Simulation summary

| formula | space group | system | functional | theoretical band gap [eV] |
|---|---|---|---|---|
| tetragonal BeZn3S4 | No. 121 | (100) slab, 13.1 Å thick | HSE06 hybrid DFT | 2.35 |
| La2Y3 | R-3m | (11-20) surface, 7.2 Å film | HSE12 | 0.00 |
| trigonal CoTeS | No. 156 | free-standing 2D crystal, thickness 1 layer | rVV10 | 0.00 |
| tetragonal Na2LiPSe4 | No. 82 | (100) slab, 3.6 Å thick | HISS | 3.39 |
| rhombohedral In4AlAs3Sb2 | No. 160 | (11-20) slab, 8.7 Å thick | HSE06 hybrid DFT | 1.48 |
| Ti5Ru6As | Immm | (001) surface, 6.4 Å film | HSE06 hybrid DFT | 0.00 |
| orthorhombic TiCoSn | No. 62 | (100) slab, 12.4 Å thick | DFT (PBEsol) | 0.00 |
| monoclinic MnFeS3 | No. 11 | (010) slab, 11.3 Å thick | HSE06 hybrid DFT | 0.00 |
| hexagonal Zr3Ti3Ge2Si | No. 189 | (10-10) slab, 18.2 Å thick | HISS | 0.00 |
| rhombohedral Ge5Si4C | No. 160 | (11-20) slab, 3.8 Å thick | HISS | 0.45 |
| rhombohedral SrSnS3 | No. 148 | (11-20) slab, 10.2 Å thick | HSEsol | 1.90 |
| monoclinic Zr5Ti3Cd4Au4 | No. 6 | - | BEEF-vdW | 0.00 |